## AlB2-type magnesium diboride (space group P6/mmm), -1.6% uniaxial strain along [0001]
DFT (LDA) results
density of states within about 0.2 eV of the Fermi level: 0.232 states/eV per atom
mean Fermi velocity: 8.427 10⁵ m/s

## D022-TiGa3 (space group I4/mmm), +1% biaxial strain in the (001) plane, other dimensions held
DFT (LDA) results
density of states within about 0.2 eV of the Fermi level: 0.381 states/eV per atom
mean Fermi velocity: 5.263 10⁵ m/s
energy relative to the unstrained cell: 3.080 meV/atom
mean in-plane stress, positive in tension: 3.014 GPa

## TiAl2 (space group I4/mmm)
DFT-PBE results
density of states within about 0.2 eV of the Fermi level: 0.530 states/eV per atom
mean Fermi velocity: 4.369 10⁵ m/s

## hcp rhenium (space group P6_3/mmc), at 10 GPa
optB88-vdW results
density of states within about 0.2 eV of the Fermi level: 0.798 states/eV per atom